InP:Sc (F-43m, [Sc] = 1.2×10²¹ cm⁻³, 6.25% of the In sublattice) (periodic array of neutral dopants, at the undoped r2SCAN+rVV10 lattice, no spin-orbit coupling) was studied in LAK on r2SCAN geometries (remark: not checked against measurements), where its mean energy of the lowest Sc d level in the conduction band above the valence band edge equals 2.63 eV, its bottom of the lowest Sc d level in the conduction band, above the valence band edge equals 2.28 eV, its top of the lowest resonant Sc d band in the CB, measured from the VBM equals 3.75 eV, its filling fraction of the lowest-lying Sc d state in the conduction band equals 0.0 % and its fraction on Sc of the lowest Sc d level in the conduction band equals 54 %.